Computed values

formula & symmetry & system & theory & remark & result \\
\hline
Al(CH3) overlayer on the Al/Cu-terminated θ-CuAl2(101) surface & - & lateral cell area: 1.41 nm² & rev-vdW-DF2 & lies above a mixture of thinner and denser layers in rev-vdW-DF2 & Φ(θ = 2.8 nm⁻²) 4.48 eV; mean Bader partial charge summed over each adsorbate, at 2.8 adsorbates per square nanometer 0.44 e \\
AlCl adsorbed on Al/Ru-terminated RuAl(110) & - & lateral cell area: 1.01 nm² & rev-vdW-DF2 & - & Φ(θ = 9.9 nm⁻²) 5.43 eV; mean Bader partial charge summed over each adsorbate, at 9.9 adsorbates per square nanometer 1.00 e; Φ(θ = 10.9 nm⁻²) 5.43 eV; mean Bader partial charge summed over each adsorbate, at 10.9 adsorbates per square nanometer 0.97 e; Φ(θ = 11.8 nm⁻²) 4.70 eV; mean Bader partial charge summed over each adsorbate, at 11.8 adsorbates per square nanometer 0.93 e \\
initially bare Ta(110), after adsorbing 4.3 Cl per nm² & - & 0.92 nm² cell & r2SCAN+rVV10 & this method missed its lab check on level shifts & surface work function 4.32 eV; modification-induced work function change, ΔΦ -0.62 eV \\
Ru & P63/mmc, hexagonal & freestanding (11-20) thin film (t = 0.68 nm), 5 atomic layers thick, top surface covered by an ordered fluorine overlayer at 5 atoms nm⁻² & r²SCAN & this method missed its lab check on elements' work functions; magnetic here, unlike the bulk, perhaps spuriously & mean work function φ (upper and lower surfaces) 5.09 eV \\
Al1 Pt1 & P213, cubic & freestanding (110) thin film (t = 3.1 nm), 54 atomic planes thick, aluminum outermost on each side, initially 0.65 Å from the aluminum–platinum plane beneath & r²SCAN & this method missed its lab check on elements' work functions & Φ 4.71 eV \\
AlF on Ir(100) & - & lateral cell area: 1.19 nm² & rev-vdW-DF2 & - & Φ(θ = 8.4 nm⁻²) 5.67 eV; mean Bader partial charge summed over each adsorbate, at 8.4 adsorbates per square nanometer 1.32 e; Φ(θ = 10.1 nm⁻²) 6.11 eV; mean Bader partial charge summed over each adsorbate, at 10.1 adsorbates per square nanometer 1.34 e; Φ(θ = 11.8 nm⁻²) 5.62 eV; mean Bader partial charge summed over each adsorbate, at 11.8 adsorbates per square nanometer 1.35 e \\
an adlayer of acac on Rh(100) & - & 1.16 nm² cell, acac: acetylacetonate & rev-vdW-DF2 & a forced packing, past saturation & Φ(θ = 5.2 nm⁻²) 4.00 eV; mean Bader partial charge summed over each adsorbate, at 5.2 adsorbates per square nanometer -0.49 e \\
an adlayer of CH3CH(CH2)CH3 on Al-terminated NiAl(100) & - & 1.0 nm² cell & rev-vdW-DF2 & - & Φ(θ = 4.0 nm⁻²) 3.91 eV; mean Bader partial charge summed over each adsorbate, at 4.0 adsorbates per square nanometer -0.76 e; Φ(θ = 5.0 nm⁻²) 3.92 eV; mean Bader partial charge summed over each adsorbate, at 5.0 adsorbates per square nanometer -0.74 e \\
adsorbate layer of CN on Ni2Al3(10-11) with Al termination & - & lateral cell area: 1.21 nm² & rev-vdW-DF2 & the surface itself rearranges & Φ(θ = 9.1 nm⁻²) 6.83 eV; mean Bader partial charge summed over each adsorbate, at 9.1 adsorbates per square nanometer -1.11 e; Φ(θ = 9.9 nm⁻²) 7.22 eV; mean Bader partial charge summed over each adsorbate, at 9.9 adsorbates per square nanometer -1.15 e \\
Ag & Fm-3m, cubic & freestanding (111) thin film (t = 1.19 nm), 5 atomic layers thick, top surface covered by an ordered fluorine overlayer at 6.9 atoms nm⁻² & PBEsol on rescaled r2SCAN geometries & this method missed its lab check on elements' work functions & mean work function φ (upper and lower surfaces) 5.56 eV \\
H/NbN(100) with 10.3 H atoms nm⁻² adsorbed on the originally clean surface & - & A = 0.78 nm² per surface cell & r2SCAN+rVV10 & a rebuilt layer, which a real surface needn't reach & surface work function 4.14 eV; modification-induced work function change, ΔΦ 0.96 eV \\
Au & Fm-3m & free-standing 0.71 nm thick (111) film, 3 atomic layers, with 6.8 Cl atoms/nm² adsorbed in an ordered layer on the top face & RPBE on rescaled r2SCAN geometries & this method missed its lab check on elements' work functions & mean work function φ (upper and lower surfaces) 5.59 eV \\
Al3 Hf1 & I4/mmm, tetragonal & freestanding (101) thin film (t = 0.45 nm), D0₂₂ phase, N = 5 layers, Al-terminated both sides, cut at 0.90 Å above the next Al layer & RPBE on rescaled r2SCAN geometries & this method missed its lab check on elements' work functions & Φ 3.93 eV \\
MoO3 on Mo(321) & - & lateral cell area: 1.11 nm² & rev-vdW-DF2 & at best metastable in rev-vdW-DF2 & Φ(θ = 5.4 nm⁻²) 6.03 eV; mean Bader partial charge summed over each adsorbate, at 5.4 adsorbates per square nanometer -1.24 e \\
As1 Nb1 & I41md, tetragonal & freestanding (100) thin film (t = 0.69 nm), 4 atomic layers thick, top surface covered by an ordered chlorine overlayer at 2.4 atoms nm⁻² & r²SCAN & this method missed its lab check on elements' work functions & mean work function φ (upper and lower surfaces) 4.57 eV \\
CH overlayer on Al-terminated D023-ZrAl3(110) & - & lateral cell area: 1.47 nm² & rev-vdW-DF2 & - & Φ(θ = 0.7 nm⁻²) 4.21 eV; mean Bader partial charge summed over each adsorbate, at 0.7 adsorbates per square nanometer -1.95 e; Φ(θ = 4.1 nm⁻²) 4.19 eV; Φ(θ = 6.1 nm⁻²) 4.05 eV; Φ(θ = 8.2 nm⁻²) 3.96 eV \\
F-adsorbed Cu(100) (θ = 23.7 F/nm², initially adsorbate-free surface) & - & A = 1.01 nm² per surface cell & r2SCAN+rVV10 & a rebuilt layer, which a real surface needn't reach; this method missed its lab check on level shifts & surface work function 6.37 eV; modification-induced work function change, ΔΦ 1.78 eV \\
Nb3Al & Pm-3n & free-standing 1.5 nm thick (100) film, 11 atomic layers, both faces Al/Nb-terminated & RPBE on rescaled r2SCAN geometries & this method missed its lab check on elements' work functions & Φ 4.05 eV \\
Al2 Au1 & Fm-3m, cubic & freestanding (110) thin film (t = 0.21 nm), number of atomic layers N = 1 & r²SCAN & this method missed its lab check on elements' work functions & Φ 4.31 eV \\